formula & symmetry & system & functional & remark & result \\
\hline
SiMe2(NMe2)2 adsorbed on fluorinated bixbyite Y2O3(111), with 3.1 bridging F per nm² & - & coverage 0.52 per nm², intact & rev-vdW-DF2//r2SCAN+rVV10 & not checked against measurements & adsorption energy (negative if bound) -1.07 eV \\
Ge on In's site near the interface of amorphous HfO2 on amorphous In3GaZn2O8 & - & 0.7 Å into the amorphous In3GaZn2O8 from interface 2, at a site bonded to 6 O & hybrid DFT (HSE06) & one site in one model; one charge is only metastable; the glass itself may hold the carrier; this method missed its lab check & transition level above valence band of amorphous In3GaZn2O8 (0/-1) 2.75 eV; transition level below conduction band of amorphous In3GaZn2O8 (0/-1) -0.48 eV; transition level above valence band of amorphous HfO2 (0/-1) 2.74 eV; transition level below conduction band of amorphous HfO2 (0/-1) 2.82 eV \\
(0001)-oriented hexagonal La$_{2}$O$_{3}$ with a hydroxylated surface (OH coverage: 10.0 nm⁻²) & - & band of the antisymmetric deformation of CH3 bonded to Si (6 modes per cell) at the reacting site after the step O-H* + SiMe3(NMe2) → O-SiMe3* + HNMe2, 1.2 nm² surface cell & rev-vdW-DF2 & not checked against measurements; one of several forms of this termination; the product may have lower forms & infrared intensity (per cell, field normal to the surface) 4.3 km/mol \\
HfO$_{2}$ in the orthorhombic Pbcn structure with 3.12% Si and 3.12% Ce substitution on the cation sublattice & - & zero stress, one Hf$_{30}$SiCeO$_{64}$ special quasirandom structure (SQS) & r2SCAN+rVV10 & not checked against measurements & shortest edge of the pseudocubic cell 4.908 Å; middle edge of the pseudocubic cell 5.181 Å; longest edge of the pseudocubic cell 5.674 Å \\
interstitial O in amorphous In-Ga-Zn-O with an In:Ga:Zn atomic ratio of 1:1:2 & - & site hosting a peroxide anion at net defect charge 0, cation–O distances 1.93 Å (Ga) and 2.04 Å (Zn) for one atom, 1.89 Å (Ga) and 1.97 Å (Zn) for the other & HSE06 (relaxed in HSE06) & a learned potential made the glass; not checked against measurements, and a related check on crystals missed; one site in one model; includes a lasting rearrangement of the glass & transition level below conduction band (0/-1) 1.19 eV; transition level above valence band (0/-2) 1.07 eV; transition level above valence band (0/-1) 1.27 eV \\
hafnium diboride (HfB$_{2}$) & P6/mmm & $\mathrm{Ag_{i}}$ diffusion & RPBE on r2SCAN geometries & not checked against measurements & energy of the true interstitial above the lowest form, where it takes a host atom's site 3.81 eV \\
product complex (PC) for the ligand exchange InF$_{3}$(g) + GeH$_{4}$(g) → InHF$_{2}$(g) + GeH$_{3}$F(g) & - & in the singlet electronic state & ωB97X-D3(BJ) & - & entropy at 298 K and 1 bar relative to the separated reactants -122.8 J/(mol K); total Hirshfeld charge on the first reactant's atoms -0.25 e \\
a-InGaZnO$_{4}$ obtained at a quenching rate of 270 K ps⁻¹ & - & O atom (neighbours Zn at 2.01 Å (which has 4 O), Zn at 2.05 Å (4 O), Zn at 2.05 Å (4 O), In at 2.19 Å (6 O)), non-defective cell, melt-quench realization 5, spectrum broadened by 1 eV, photon energies calibrated using the experimental ZnO peak & r2SCAN with half a core hole & not checked against measurements; a learned potential made the glass & peak cross-section of the O K-edge absorption (1st of 3 peaks) 0.91 Mb; peak cross-section of the O K-edge absorption (2nd of 3 peaks) 0.96 Mb; peak cross-section of the O K-edge absorption (3rd of 3 peaks) 0.69 Mb \\
InP & F-43m & Mg on In's site at the P core of the 30° Shockley partial, Burgers vector 1/6⟨112⟩, line along ⟨110⟩, glide plane (111), core structure: glide set, with its core atoms paired along the line, one defect per 16.7 Å of line & DFT (r2SCAN) & - & distance from Mg to its nearest atom (at the core, charge -1) 2.52 Å; Löwdin charge of Mg (at the core, charge -1) 1.43 e; distance of its best site from the core's centre (charge -1) 2.0 Å; excess Voronoi volume of its best site in the clean core (charge -1) 9.8 % \\
cubic diamond (carbon) & - & defect pair of a Be substitutional and a Sn substitutional, charge -1, spin 1/2, about C3v symmetry, nucleus: C with 3 C at 1.50 to 1.51 Å and 1 Sn at 1.93 Å, 3.3 Å from the atom with the most spin, mean of 3 alike & hybrid DFT (HSE06) & - & isotropic ¹³C hyperfine coupling a 14.2 MHz; axial ¹³C hyperfine coupling b (A∥ = a + 2b) 2.72 MHz; net spin on the atom (in its Voronoi cell) 0.024 electrons; net s spin on the atom (in its PAW sphere) 0.002 electrons; net p spin on the atom (in its PAW sphere) 0.012 electrons \\
amorphous gallium zinc oxide with an atomic Ga:Zn ratio of 2:1 & - & Ga atom (bonded to 5 O; 2.45 Å from the defect) at interstitial H (charge +1; as a hydroxyl; nearest metals Zn at 2.4 Å, Ga at 2.4 Å, Ga at 2.6 Å, Zn at 2.6 Å and Ga at 2.8 Å) & DFT (r2SCAN) & not checked against measurements; a learned potential made the glass; includes a lasting rearrangement of the glass; without the cell's charged background, about 0.2 eV higher per unit of positive charge; with the core hole its sign may differ & initial-state Ga 1s binding-energy shift (relative to its element's mean in the defect-free film) -0.12 eV; initial-state Ga 1s binding-energy shift (relative to the same atom without the defect) 0.24 eV \\
antiferrodistortive strontium titanium oxide & - & substitutional Ir on the Ti site, charge +2, spin 3/2, about C1 symmetry, nucleus: O with 1 Ir at 1.89 Å, 1 Ti at 2.12 Å and 2 Sr at 2.67 to 2.77 Å, 1.89 Å from the atom with the most spin, mean of 2 alike & DD-PBE0 on HSE06 geometries & some of the distortion may be the host's own & isotropic ¹⁷O hyperfine coupling a -4.37 MHz; axial ¹⁷O hyperfine coupling b (A∥ = a + 2b) 6.28 MHz; quadrupole coupling eQVzz/h of ¹⁷O -5.07 MHz; net spin on the atom (in its Voronoi cell) 0.226 electrons \\
ferroelectric o-phase (Pca21) HfO$_{2}$ (111) layer between two grounded Ru (0001) contacts & - & 6 cation planes thick, hcp Ru strained to fit the film, abrupt single-domain model, polarization counted from cubic fluorite, with 1 O removed for each outermost cation at its top interface, at the bottom electrode & PBEsol on r2SCAN+rVV10 geometries & the same calculation in r2SCAN+rVV10 missed its lab check; includes any change in the interface's bonding & change in the electron barrier on polarization switching (pointing away from the electrode minus toward it) -0.31 eV \\
product complex of the gas-phase ligand exchange Ni(CH2CHCH2)Cp + SiH(CH3)3 → NiHCp + Si(CH2CHCH2)(CH3)3 & - & in the singlet electronic state & r2SCAN-D4//ωB97X-D3(BJ) & not checked against measurements & enthalpy at 298 K relative to the separated reactants -25.2 kJ/mol \\
Ta/Au(111) (single adatom) & - & - & RPBE & the same calculation in r2SCAN+rVV10 missed its lab check on barriers; the adatom is metastable, as it's lower once it enters or rearranges the surface & hopping diffusion barrier in the easiest direction 0.036 eV; barrier for exchange with a surface atom 0.027 eV \\
phosphosilicate glass (P/Si molar ratio 0.125, simulated as Si$_{32}$P$_{4}$O$_{74}$) & - & reaction Si-O + H2S → Si-SH + H-O of one molecule with one Si-O bond, one site picked for a low-lying product, d(Si–O) = 1.63 Å, ∠Si–O–Si = 137°, attacked Si bound to 4 O, leaving O to 2 Si & rev-vdW-DF2 on r2SCAN+rVV10 geometries & the same calculation in r2SCAN+rVV10 missed its lab check on reaction energies; the glass is a bond-switching model & reaction energy (from the free gas and the empty glass, negative if favourable) 0.11 eV \\